With DD-PBE0, we obtain for oxygen vacancy (V_O) in a-Ga2O3 (180-atom cell, configuration 2) (remark: a learned potential made the glass; not checked against measurements) a percolation threshold energy for long-range hopping above the most stable site, charge state +2 of 1.84 eV.

Calculations on oxygen vacancy in amorphous Ga–Zn–O (Ga:Zn = 2:1) (168-atom cell, configuration 6) with r²SCAN (remark: a learned potential made the glass; not checked against measurements) yield a percolation threshold energy for long-range hopping above the most stable site, charge state +2 of 1.14 eV.

With HISS, we obtain for H interstitial in amorphous Ga-Zn-O (Ga:Zn = 1:1) (162-atom cell, configuration 2) (remark: a learned potential made the glass; the activation energy is too high, to judge by measurements) a percolation threshold energy for long-range hopping above the most stable site, charge state +1 of 1.25 eV.

With DD-PBE0, we obtain for oxygen vacancy in amorphous In–Ga–O (In:Ga = 1:5) (180-atom cell, configuration 8) (remark: a learned potential made the glass; not checked against measurements) a percolation threshold energy for long-range hopping above the most stable site, charge state +2 of 1.59 eV.

With HSE, we obtain for interstitial hydrogen in amorphous indium gallium zinc oxide (In:Ga:Zn = 1:2:1) (171-atom cell, configuration 7) (remark: a learned potential made the glass; the activation energy is too high, to judge by measurements) a percolation threshold energy for long-range hopping above the most stable site, charge state +1 of 1.29 eV.

Calculations on oxygen vacancy in 2:1:2 amorphous In-Ga-Zn oxide (In:Ga:Zn cation ratio) (161-atom cell, configuration 2) with r²SCAN (remark: a learned potential made the glass; not checked against measurements) yield a percolation threshold energy for long-range hopping above the most stable site, charge state +2 of 1.32 eV.

Calculations on oxygen vacancy in 2:1:1 amorphous In-Ga-Zn oxide (In:Ga:Zn cation ratio) (171-atom cell, configuration 8) with HSE (remark: a learned potential made the glass; not checked against measurements) yield a percolation threshold energy for long-range hopping above the most stable site, charge state +2 of 1.61 eV.

Calculations on interstitial hydrogen in amorphous indium gallium zinc oxide (In:Ga:Zn = 1:3:2) (average of all samples) with HISS (remark: a learned potential made the glass; the activation energy is too high, to judge by measurements) yield a percolation threshold energy for long-range hopping above the most stable site, charge state +1 of 1.47 eV.

Calculations on O-site vacancy in a low-density amorphous InGaZnO4 model (4.75 g/cm³) (168-atom cell, configuration 6) with HSE06 (relaxed in HSE06) (remark: a learned potential made the glass; not checked against measurements) yield a percolation threshold energy for long-range hopping above the most stable site, charge state +2 of 1.79 eV.

With HSE, we obtain for oxygen vacancy in amorphous In–Ga–O (In:Ga = 3:1) (180-atom cell, configuration 3) (remark: a learned potential made the glass; not checked against measurements) a percolation threshold energy for long-range hopping above the most stable site, charge state +2 of 1.33 eV.

With r²SCAN, we obtain for interstitial hydrogen in amorphous indium gallium zinc oxide (In:Ga:Zn = 1:1:2) (162-atom cell, configuration 5) (remark: a learned potential made the glass; the activation energy is too high, to judge by measurements) a percolation threshold energy for long-range hopping above the most stable site, charge state +1 of 1.27 eV.

With HSE, we obtain for interstitial H in amorphous Ga-Zn oxide (Ga:Zn = 1:5) (mean over samples) (remark: a learned potential made the glass; the activation energy is too high, to judge by measurements) a percolation threshold energy for long-range hopping above the most stable site, charge state +1 of 1.29 eV.

Calculations on interstitial hydrogen in amorphous indium gallium zinc oxide (In:Ga:Zn = 10:1:1) (177-atom cell, configuration 3) with DD-PBE0 (remark: a learned potential made the glass; the activation energy is too high, to judge by measurements) yield a percolation threshold energy for long-range hopping above the most stable site, charge state +1 of 1.36 eV.

Calculations on interstitial hydrogen in amorphous indium gallium zinc oxide (In:Ga:Zn = 4:2:3) (168-atom cell, configuration 3) with HSE06 (relaxed in HSE06) (remark: a learned potential made the glass; the activation energy is too high, to judge by measurements; corrected for the glass's own relaxation) yield a percolation threshold energy for long-range hopping above the most stable site, charge state +1 of 1.43 eV.

Calculations on interstitial hydrogen in amorphous indium gallium zinc oxide (In:Ga:Zn = 2:1:3) (average of all samples) with DD-PBE0 (remark: a learned potential made the glass; the activation energy is too high, to judge by measurements) yield a percolation threshold energy for long-range hopping above the most stable site, charge state +1 of 1.38 eV.

Calculations on oxygen vacancy in amorphous In–Ga–O (In:Ga = 1:2) (180-atom cell, configuration 6) with HSE06 (relaxed in HSE06) (remark: a learned potential made the glass; not checked against measurements; corrected for the glass's own relaxation) yield a percolation threshold energy for long-range hopping above the most stable site, charge state +2 of 1.63 eV.